crystal & symmetry & method & formation energy [eV per atom] \\
\hline
CaAlSiH & No. 156 & r²SCANh & -0.47 \\
Ni2BeSi2 & No. 156 & r2SCAN & -0.42 \\
Tb2SnS5 & No. 55 & PBE & -1.44 \\
TiVRh & I4mm & r2SCAN & -0.49 \\
Ba2Cu2CoO2S2 & No. 139 & r2SCAN & -1.54 \\
Ti5Sn2Si & No. 140 & PBEsol & -0.58 \\
Ca2ScSbO6 & R3 & r²SCANh & -2.96 \\
Rb2NpO4 & No. 139 & PBE & -2.46 \\
Si3Br7 & No. 148 & r²SCAN+rVV10 & -0.58 \\
Ti3MoB6 & No. 38 & r2SCAN & -1.00 \\
RbPdAuS2 & C2/m & r²SCAN+rVV10 & -0.72 \\
U3O7(OH)4 & No. 1 & r²SCAN+rVV10 & -2.46 \\
SrCuAl2 & Cmcm & r2SCAN & -0.33 \\
CeCoCu & No. 62 & r2SCAN & -0.13 \\
Fe3CoAs4 & No. 11 & r2SCAN & -0.11 \\
CsLaTe2 & No. 166 & r2SCAN & -1.77 \\